We ran r2SCAN+rVV10 on tetragonal LaCaSi$_4$ (I-4m2) and found that its magnetic moment is 0.00 μ_B/atom.
When EuCl5 (Cmmm) is calculated with r2SCAN+rVV10, the magnetic moment is 1.00 μ_B/atom.
When AuI (P4/nmm) is calculated with HSE06+D3, the magnetic moment is 0.00 μ_B/atom.
We ran BEEF-vdW on orthorhombic strontium tellurite (Ama2) and found that its magnetic moment is 0.00 μ_B/atom.